1. pristine α-Al$_2$O$_3$(0001), surface Al atom (bonded to 6 O; 0.7 Å below the adsorbate-free surface's top heavy atom) beside the adsorbed product of the step SiMe3(NMe2) → SiMe3* + NMe2*, θ = 0.73 nm⁻²: r2SCAN ΔSCF on r2SCAN+rVV10 geometries (remark: its lab check passed, but had no case like this; the product may have lower forms) Al 2p3/2 CLS relative to the substrate component -0.13 eV, Al 2p3/2 XPS shift due to initial-state effects, measured from the substrate's own peak -0.21 eV, final-state relaxation term in BE(Al 2p3/2) − BE(substrate Al 2p3/2) 0.08 eV
2. pristine NiAl (110) facet, surface Al atom (bonded to 6 Ni and 3 Al, and to O of the adsorbate; 0.2 Å above the adsorbate-free surface's top heavy atom) beside intact adsorbed N2O, θ = 1.08 nm⁻²: r2SCAN ΔSCF on r2SCAN+rVV10 geometries (remark: its lab check passed, but had no case like this; at best metastable, as a reacted form is lower) Al 2p3/2 CLS relative to the substrate component 0.24 eV, Al 2p3/2 XPS shift due to initial-state effects, measured from the substrate's own peak 0.24 eV, final-state relaxation term in BE(Al 2p3/2) − BE(substrate Al 2p3/2) 0.00 eV
3. bare RuAl(110), surface Al atom (bonded to 6 Ru and 3 Al, and to Mo of the adsorbate; 0.2 Å below the adsorbate-free surface's top heavy atom) beside intact adsorbed MoOCl4, coverage 1.00 per nm²: r2SCAN ΔSCF on r2SCAN+rVV10 geometries (remark: its lab check passed, but had no case like this; at best metastable, as a reacted form is lower) Al 2p3/2 CLS relative to the substrate component 0.08 eV, Al 2p3/2 XPS shift due to initial-state effects, measured from the substrate's own peak 0.26 eV, final-state relaxation term in BE(Al 2p3/2) − BE(substrate Al 2p3/2) -0.18 eV
4. (101) surface of α-cristobalite SiO$_2$ with a single-silanol density of 4.9 nm⁻², Al atom (bonded to 3 Br, and to O of the surface) of intact adsorbed AlBr3, θ = 0.61 nm⁻²: PBEsol ΔSCF on r2SCAN+rVV10 geometries (remark: not checked against measurements) Al 2p3/2 CLS relative to Al coordinated to 3 Br in an isolated AlBr$_3$ molecule -1.36 eV